At the r²SCAN level, the 13 O atoms (those within 4 Å of the defect) at interstitial H (charge -1; as H on metal; nearest metals Ga at 1.6 Å, Zn at 2.1 Å, Ga at 2.6 Å, Zn at 2.7 Å and Ga at 3.1 Å) in amorphous 1:1:2 indium-gallium-zinc oxide (remark: not checked against measurements; a learned potential made the glass; usually not the lowest form at this charge; without the cell's charged background, about 0.2 eV higher per unit of positive charge) shows an initial-state ⟨E_B(defect) − E_B(no defect)⟩ for the O 1s level of the same atoms of -0.07 eV. At the transition-state theory with Eckart tunneling on PBE0-D3(BJ)//ωB97X-D3(BJ) level, the gas-phase oxidative addition WCp2 + H2 → WH2Cp2 (remark: the same calculation in ωB97M-V missed its lab check on rates; spin-contaminated; needs a change of spin, so may be far slower; may be far slower at low pressure; strong spin-orbit coupling is left out) shows a log10(k_∞/cm³ molecule⁻¹ s⁻¹) at 100 °C on the singlet surface of -17.1, a log10(k_∞/cm³ molecule⁻¹ s⁻¹) at 200 °C on the singlet surface of -15.9, a log10(k_∞/cm³ molecule⁻¹ s⁻¹) at 300 °C on the singlet surface of -15.0 and a log10(k_∞/cm³ molecule⁻¹ s⁻¹) at 400 °C on the singlet surface of -14.4. At the r²SCAN level, interstitial C at the metastable form of the coincidence interface of RuAl(110) with O-terminated α-quartz SiO2(0001) (most favorable segregation site, 1 solute per 1.26 nm², supercell with 10:6 surface cells, rotation angle 0°, in-plane strains in SiO2 of 1.1% and -1%) (remark: an idealized interface, with no sites tried inside the SiO2; the partner has distorted; the clean interface may be only metastable; the host has moments that may be an artifact; the interface was relaxed in a higher electronic state) shows a r_min(C–Ru) measured from the solute of 1.87 Å, a r_min(C–Al) measured from the solute of 1.95 Å, a q_Bader of the C solute of -1.13 e and a V_Vor(C solute) of 12.4 Å^3. At the HSE06 (partly with r2SCAN force constants) + T-matrix and Boltzmann transport level, Na on C's site in C (space group Fd-3m) (charge +1, 2 unpaired electrons, no free-carrier scattering, 1e20 defects/cm³) (remark: the same calculation in r2SCAN missed its lab check on dopants that give free carriers; leaves out scattering by the defect's spin or reorientation; rough, as its spin state depends on the k-points) shows an avg. phonon-defect relaxation rate 1/τ_def (f = 4 THz) of 3.3 ns⁻¹, an avg. phonon-defect relaxation rate 1/τ_def (f = 6 THz) of 700 ns⁻¹, an avg. phonon-defect relaxation rate 1/τ_def (f = 8 THz) of 49 ns⁻¹, an avg. phonon-defect relaxation rate 1/τ_def (f = 12 THz) of 58 ns⁻¹, an avg. phonon-defect relaxation rate 1/τ_def (f = 16 THz) of 140 ns⁻¹ and an avg. phonon-defect relaxation rate 1/τ_def (f = 24 THz) of 130 ns⁻¹. According to r2SCAN molecular dynamics, one impact of a neutral 25 eV Ar atom on bare W(110) (incident along the normal, aimed at a point 0.1 Å from the middle of the widest gap between the top atoms, on a line that passes 1.57 Å from W at the top and 1.73 Å from W at the top, slab at 0 K, depths below the host's highest atom, negative above it) (remark: one trajectory, not a mean) has a projectile depth after 1.2 fs of -3.97 Å, a projectile depth after 7.1 fs of -3.32 Å, a projectile depth after 13 fs of -2.67 Å, a projectile depth after 19.1 fs of -2.02 Å, a projectile depth after 25.4 fs of -1.38 Å and a projectile depth after 33 fs of -0.75 Å. According to r2SCAN+rVV10 on r2SCAN geometries, an added Mo atom in a-SiOCN (11% H) (E_F at midgap) (remark: not checked against measurements; the glass is a bond-switching model; no lower charge was tried) has an equilibrium charge state of 0.00 e. At the r2SCAN+rVV10 level, a surface O atom (bonded to 3 Hf, and to Hf of the adsorbate; 1.5 Å below the adsorbate-free surface's top heavy atom) beside the adsorbed product of the step O-H* + HfCl4 → O-HfCl3* + HCl on hydroxylated (-111) surface of monoclinic HfO2 with 2.3 terminal and 2.3 bridging OH groups per nm² (surface coverage 0.76 nm⁻²) (remark: the product may have lower forms) shows a min. O-Hf bond distance of 2.14 Å, a maximum O–Hf bond length of 2.25 Å and a d(O–Hf_ads) of 2.22 Å. At the RPBE//rev-vdW-DF2 level, HF adsorbed on Si-terminated PtSi(011) (axes b < a < c) (remark: the same calculation in rev-vdW-DF2 missed its lab check) shows an E_ads (negative if bound) of -0.05 eV. According to PBEsol + Landauer transport, O at the asymmetric 52.2° grain boundary (3 -4 0)/(2 -11 10) (Σ75) in fcc Cu (lowest arrangement found, 8.34 solute atoms per nm²) (remark: the same calculation in r2SCAN missed its lab check on pure metals' clean boundaries; a lower structure may exist) has an impurity-induced excess boundary resistance (resistance × area) of 1.442 fΩ m², a RA product of 1.64 fΩ m², an average probability of electron reflection of 65.7 % and a Landauer conductance per unit area of 0.4013 ×10¹⁵ S/m². According to harmonic transition-state theory on rev-vdW-DF2, the reaction cyclo[C(CHCH)CHCHCHCH]* + O* → cyclo[C(CHC)CHCHCHCH]* + OH* on Rh(111) (remark: this method missed its lab check on barriers) has a 200 °C forward rate constant per site at unit coverages, log10(k/s⁻¹) of 0.7, a 300 °C forward rate constant per site at unit coverages, log10(k/s⁻¹) of 3.0, a 400 °C forward rate constant per site at unit coverages, log10(k/s⁻¹) of 4.5 and a common logarithm of the rate constant of the back reaction in s⁻¹ per site, at 300 °C and unit coverages of 4.8. According to harmonic transition-state theory on optB88-vdW//rev-vdW-DF2, the reaction CHNH* → CNH* + H* on Si/Ti-terminated Ti5Si3(0001) (remark: the same calculation in rev-vdW-DF2 missed its lab check on barriers; the program warned about an electronic state; the barrier may be too low, as DFT didn't follow the whole path) has a log10 k_fwd (s⁻¹) at 200 °C of 2.7, a log10 k_fwd (s⁻¹) at 300 °C of 4.6, a log10 k_fwd (s⁻¹) at 400 °C of 6.0 and a common logarithm of the rate constant of the back reaction in s⁻¹ per site, at 300 °C and unit coverages of -1.6. According to ωB97M-V//ωB97X-D3(BJ), the gas-phase dissociation GeMe2(NH2) → GeMe2 + NH2 (remark: not checked against measurements; a structure keeps a stray imaginary mode) has a D_0 of 2.47 eV. At the LDA level, Pbca Hf0.5Zr0.5O2 doped with 6.25% Al on the cation sublattice, with 1.56% charge-compensating plus 3.12% uncompensated vacancies on the O sublattice (no applied stress, one SQS realization with cell contents Hf15Zr15Al2O61) (remark: not checked against measurements) shows a shortest pseudocubic lattice parameter of 4.954 Å, an intermediate pseudocubic lattice parameter of 4.990 Å and a longest pseudocubic lattice constant of 5.150 Å. According to r2SCAN-D4//ωB97X-D3(BJ), the gas-phase dissociative ionization e⁻ + SF2 → SF + F⁺ + 2 e⁻ (remark: not checked against measurements) has an E_th (thermochemical, 0 K) of 21.33 eV. According to ωB97M-V//ωB97X-D3(BJ), gaseous RuF6⁺ (quartet, cation of: ruthenium hexafluoride) (remark: the doublet is spin-contaminated, so the true gap may differ much; a ground state's spin is unsure; the ion may have a lower form) has a doublet–quartet electronic energy gap (E_D − E_Q) of 0.00 eV. At the B2GP-PLYP-D3(BJ)//ωB97X-D3(BJ) level, the gas-phase dissociation TiCpH → TiCp + H (remark: not checked against measurements; a ground state's spin is unsure) shows a D_0 of 3.10 eV. At the LDA on r2SCAN+rVV10 geometries level, a short-circuited capacitor of tetragonal P4mm PbTiO3(001) with VN(001) electrodes (17 cation planes thick, ending in TiO2, rock-salt VN strained to fit the film, abrupt single-domain model) (remark: not checked against measurements; the electrode is strained by up to 5.3%; sensitive to the k-mesh; carriers spilled into the film in r2SCAN+rVV10, so barriers and fields reflect a pinned band edge, not the interface) shows a through-thickness electric field in the film (positive along P, negative against it) of -1.5 MV/cm. At the ωB97M-V//r2SCAN+rVV10 with a CCSD(T) cluster correction level, the etch step (*O)Si(CH3)3 + FNO(g) → (*O)SiF(CH3)2 + CH3(NO)(g) (FNO replacing CH3) on α-cristobalite SiO2(101) with surface densities of 2.4 × 10^14 cm⁻² OSiMe3 and 2.4 × 10^14 cm⁻² OH (1.63 nm² slab cell) (remark: r2SCAN+rVV10 missed its lab check on barriers; a lower path may exist; a structure isn't fully relaxed) shows a reverse activation barrier relative to the adsorbed products of 3.88 eV. At the HSE06 on r2SCAN geometries level, an O atom (bonded to 1 In and 3 Zn; 3.07 Å from the defect) at interstitial H (charge +1; as a hydroxyl; nearest metals Zn at 2.2 Å, Zn at 2.5 Å, In at 2.6 Å, In at 2.7 Å and Ga at 2.9 Å) in amorphous In-Ga-Zn oxide (In:Ga:Zn = 5:1:6) (remark: such values missed their lab check; a learned potential made the glass) shows a nuclear quadrupole coupling constant C_Q of ¹⁷O of 3.66 MHz. According to PBEsol ΔSCF on r2SCAN+rVV10 geometries, an F atom (bonded to C; F-C 1.35 Å; one of 3 alike) of gaseous hexafluoroacetylacetone (enol) (Hhfac) (gas phase, single molecule) has a F 1s XPS binding energy on the vacuum scale with single-line experimental calibration of 694.38 eV and a F 1s binding energy shift relative to F bonded to H in gas-phase HF of 0.07 eV. At the B2GP-PLYP-D3(BJ)//ωB97X-D3(BJ) level, the dissociative (e,2e) ionization of gas-phase C6F12O to C2F5⁺ and neutral (CF3)2CFCO (parent molecule: perfluoro(2-methyl-3-pentanone)) (remark: this method's mean absolute error is over its lab check's limit) shows an E_th (thermochemical, 0 K) of 12.45 eV. At the HSE06 on r2SCAN+rVV10 geometries level, an isolated slab of 2 cation layers cleaved from bulk rutile SnO2 (P42/mnm) along the (100) plane (clean surface) (remark: not checked against measurements) shows a specific surface energy (mean of both faces) of 1.31 J m-2, a total energy referenced to the bulk rutile structure (space group P42/mnm) of 1247.0 meV per cation and an absolute vacuum-level difference between the two surfaces of 0.00 eV. According to HSE06, Pt on Si's site next to Sn on Si's site in diamond cubic Si (space group Fd-3m) (net spin 1 μB at charge +1 and 0 μB at charge 0) (remark: the spin is unsure; such barriers missed their lab check, and real ones can be far lower) has a Marcus barrier for electron capture in charge state +1 of 0.68 eV and a ΔE_b for h⁺ capture (Marcus), initial charge state 0 of 0.06 eV. At the LC-ωPBE-D3(BJ)/SMD//B3LYP-D4 level, the aqueous cleavage of the Si-O bond of Si(OSiH3)(OH)2-OSiH3 (a cluster model of SiO2) by NH3 (3 further explicit waters, etchant at 1 mol/L, associative path) (remark: this method missed its lab check) shows a Gibbs free energy change for forming the third intermediate (adduct) from the isolated reactants at 25 °C of 99.0 kJ/mol, a ΔG‡ of TS4 (Si–O bond scission) measured from the separated reactants at 25 °C of 109.4 kJ/mol and a relative Gibbs energy of the post-reaction complex (25 °C, separated reactants as zero) of 57.2 kJ/mol.